CaBi2TaO8 in Cmmm was studied in r2SCAN meta-GGA, where its permittivity at 633 nm (ε1) equals 5.0 and its permittivity at 633 nm (ε2) equals 0.48.
Se1 Sn1 Sr1 Te1 in Pmm2 was studied in HSE06 hybrid DFT, where its computed least direct gap equals 0.89 eV, its computed band gap with spin-orbit coupling equals 0.56 eV and its computed least direct gap with spin-orbit coupling equals 0.68 eV.
Within r2SCAN+rVV10, Na2 Pa1 Sn1 Te4 in P2/m is found to have a mean Bader basin volume (Na) of 10.3 Å³, a mean Bader basin volume (Pa) of 23.6 Å³, a mean Bader basin volume (Sn) of 25.1 Å³ and a mean Bader basin volume (Te) of 47.0 Å³.
Within r2SCAN meta-GGA, Rh1 Ru1 V2 in Amm2 is found to have a nearest neighbours (V–Rh) of 2.52 Å, a nearest neighbours (V–Ru) of 2.52 Å and a nearest neighbours (V–V) of 2.55 Å.
Within r2SCAN meta-GGA, As2 Ni1 Pd2 V1 in Pmc21 is found to have a largest spin moment within a sphere of 1.76 μB and a best other order less best altermagnet of -42 meV per magnetic atom.
Sr2CoMoO6 in Fm-3m was studied in r2SCAN+U, where its electron effective mass equals 1.90 electron masses.
Within r2SCAN meta-GGA, Pd6InSn in P4/mmm is found to have an interband ε2 (3 eV) of 11 and an interband ε2 (5 eV) of 5.1.
In5 Mo1 Ti6 in C2/m was studied in r2SCAN meta-GGA, where its electrons per atom (filled shells, In 5p) equals 2.5 and its band centre from the Fermi level (filled shells, In 5p) equals -2.98 eV.
Within r2SCAN+rVV10, C18H12ClCu2N4O2 in Ama2 is found to have a nearest neighbours (C–H) of 1.08 Å, a nearest neighbours (C–O) of 1.28 Å, a nearest neighbours (C–N) of 1.33 Å, a nearest neighbours (Cu–N) of 1.88 Å and a nearest neighbours (H–Cl) of 2.46 Å.
Within r2SCAN+U+rVV10, Cl6 Cs2 Mn1 Tl2 in C2/m is found to have an other spins edge below the valence band top of 0.48 eV and an other spins edge above the conduction band bottom of 0.01 eV.
Within r2SCAN meta-GGA, C20H14O10Zn in P-1 is found to have a r2SCAN gap without the coupling of 2.72 eV.
monoclinic TiBr4 was studied in r2SCAN+rVV10, where its energy above hull equals 0.0 meV/atom, its cohesive energy equals 3.50 eV/atom and its density equals 3.59 g/cm³. In the lab, TiBr4 (P21/c) shows a density of 3.33 g/cm³ (monoclinic). In the lab, TiBr4 (Pa-3) shows a cohesive energy of 3.13 eV per atom (heats of formation).
Ir2 Sc1 Y1 in Fm-3m was studied in r2SCAN meta-GGA, where its mean Bader charge (Y) equals 1.68 e, its mean Bader charge (Sc) equals 1.65 e and its mean Bader charge (Ir) equals -1.66 e.
Within r2SCAN meta-GGA, Mg1 Si2 Sr1 in Pnma is found to have a states at the Fermi level of 0.29 per eV per atom.
Al3 Ga2 Sc2 in C2/m was studied in r2SCAN meta-GGA, where its permittivity at 633 nm (ε1) equals 1.3 and its permittivity at 633 nm (ε2) equals 22.
Within r2SCAN+rVV10, La4SbTe7 in P-4m2 is found to have a permittivity at 633 nm (ε1) of 6.4 and a permittivity at 633 nm (ε2) of 3.8.